We ran SG4 on Ga3InSb2As2 (P3m1) (+3.6% [1-100] uniaxial strain, lateral dimensions fixed) and found that its energy relative to the unstrained cell is 9.394 meV/atom and its uniaxial stress, positive in tension is 3.044 GPa.

When PdPt4MgSb (P4/mmm) (+1.5% isotropic strain within the (001) plane) is calculated with MACE-MPA-0 (machine-learned potential), the energy relative to the unstrained cell is 4.056 meV/atom and the mean in-plane stress, positive in tension is 2.438 GPa.

When NiCu6 (C2/m) (-1.5% uniaxial strain along [010]) is calculated with SevenNet-l3i5 (machine-learned potential), the energy relative to the unstrained cell is 1.070 meV/atom and the uniaxial stress, positive in tension is -2.012 GPa.

We ran PET-OMat-S (machine-learned potential) on monoclinic BiBaO3 (C2/m) (+3% uniaxial strain parallel to [001]) and found that its energy relative to the unstrained cell is 6.490 meV/atom and its uniaxial stress, positive in tension is 4.170 GPa.